DFT results

formula  symmetry  system  theory  remark  result
C11b Cr$_{2}$Al  -  uniaxial [100] strain of -1%  PBEsol  -  DOS within ~0.2 eV of E$_{F}$ 0.860 states/eV per atom; avg. Fermi velocity v$_{F}$ 2.708 10⁵ m/s; strain energy per atom 1.135 meV per atom; axial stress under uniaxial loading (tensile positive) -3.044 GPa
Mg$_{4}$Cd$_{2}$TeSe$_{5}$  P1, No. 1  uniaxial [001] strain of +2%  PBEsol  without LO-TO splitting  highest optical phonon frequency at Γ 289 1/cm
K$_{2}$Cd$_{2}$OSe$_{2}$  C2/m, No. 12  biaxially strained by -3% in the (010) plane  SevenNet-0 (machine-learned potential)  -  strain energy per atom 6.632 meV per atom; avg. in-plane stress (+ = tension) -1.356 GPa
MgCu$_{2}$WO$_{6}$  R3, No. 146  -  PBEsol  -  B$_{0}$ 148 GPa
MgZrIrAl  F-43m  -  HSE06  -  enthalpy of formation -0.81 eV per atom
ScNbCr$_{4}$  F$\bar{4}$3m, No. 216  -  PBEsol  -  lowest zone-center optical phonon frequency (negative if imaginary) 198.8 1/cm
B2S3  Cmc21  +1% uniaxial strain along [100], other dimensions held  PBEsol  without LO-TO splitting  highest optical phonon frequency at Γ 709 1/cm
stannite Cu2CdSiTe4  I-42m  -  LDA  without LO-TO splitting  highest optical phonon frequency at Γ 360 1/cm
MgTiZn  P4/nmm, No. 129  with the lattice vectors of MgHfZn  LDA  -  DOS within ~0.2 eV of E$_{F}$ 0.707 states/eV per atom
In$_{2}$S$_{2}$Se  I4$_{1}$md, No. 109  -  optB88-vdW  -  enthalpy of formation -0.60 eV per atom
Ge$_{3}$Si$_{7}$  Imm2, No. 44  uniaxial [010] strain of +0.5%  r2SCAN+rVV10  -  V/N 20.8 A^3/atom
WSeTe  Pm  -  HSE06+D3(BJ)  -  calculated band-gap energy 1.22 eV
HfIn$_{2}$Sn  I$\bar{4}$m2, No. 119  -  OFR2  -  V/N 21.9 A^3/atom
delafossite PdCoO$_{2}$  -  ε$_{biax}$ = +2.4% in the (0001) plane, all other strains zero  r2SCAN  -  lowest zone-center optical phonon frequency (negative if imaginary) 160.2 1/cm
ScGaAl$_{2}$N$_{4}$  Cm, No. 8  -  SevenNet-l3i5+D3(BJ) (machine-learned potential)  without LO-TO splitting  highest optical phonon frequency at Γ 729 1/cm
TaB$_{2}$  I4$_{1}$/amd, No. 141  -  r2SCAN  -  DOS within ~0.2 eV of E$_{F}$ 0.290 states/eV per atom; Drude plasma energy ħω_p averaged over directions 8.904 eV; Drude ħω_p (ab-plane component) 9.095 eV; Drude plasma energy ħω_p along the c axis 8.508 eV; (ρλ)_avg over directions 6.094 10⁻¹⁶ Ω m²; (ρλ)_ab 5.836 10⁻¹⁶ Ω m²